At the DFT-r2SCAN level, tetragonal Sc5Co2PdIn2 (No. 127) shows a formation enthalpy of -0.45 eV atom⁻¹.

At the r2SCAN+rVV10 level, Hg3ZrSe2Cl6 (P-3m1) shows an electron DOS mass mde of 2.4 mₑ, an effective density of states for electrons at room temperature of 9.1e+19 per cm³, an energy separation to the next conduction band of 0.43 eV, a hole effective mass mp* of 1.8 mₑ, a density of states effective mass of holes of 3.9 mₑ and an effective density of states at the valence band edge at room temperature of 1.9e+20 per cm³.

At the DFT-r2SCAN level, tetragonal Mg2ZnMoN4 (No. 121) shows a mean Bader charge on magnesium atoms of 1.70 e, a mean Bader charge on zinc atoms of 1.11 e, a mean Bader charge on molybdenum atoms of 2.25 e and a mean Bader charge on nitrogen atoms of -1.69 e.

At the DFT-r2SCAN level, LiSr2C3H (P4/mbm) shows an effective mass of electrons of 0.93 mₑ.